Computed values

rev-vdW-DF2 run on O loss from adsorbed MoOCl4 to give MoCl4* and O* on β-Mo2N(001) with Mo/N termination (remark: it probably has a faster way to split) finished: Mo–O distance in the transition state, breaking bond = 2.35 Å, rigid-slab imaginary frequency at the first-order saddle point, given as a positive number = 174 cm^-1, net Bader charge of the adsorbate at the transition state = -1.79 e, zero-point vibrational energy correction to the forward reaction barrier = -0.03 eV
rev-vdW-DF2 run on the reaction MoOCl4* → MoCl4* + O* on Mo(110) precovered with 7.1 CH3 per nm², 1.12 nm² cell (remark: the barrier may be too high, as the path starts above the reactants' lowest state; the layer rearranges into a higher form than its reference, and a lower one may exist) finished: Mo–O distance in the transition state, breaking bond = 2.74 Å, rigid-slab imaginary frequency at the first-order saddle point, given as a positive number = 62 cm^-1, net Bader charge of the adsorbate at the transition state = -2.20 e, zero-point vibrational energy correction to the forward reaction barrier = -0.01 eV
rev-vdW-DF2 run on O loss from MoO2Br2* to give MoOBr2* and O* on the Si-terminated (10-11) facet of hexagonal-phase MoSi2 finished: Mo–O distance in the transition state, breaking bond = 3.14 Å, rigid-slab imaginary frequency at the first-order saddle point, given as a positive number = 123 cm^-1, net Bader charge of the adsorbate at the transition state = -2.54 e, zero-point vibrational energy correction to the forward reaction barrier = -0.02 eV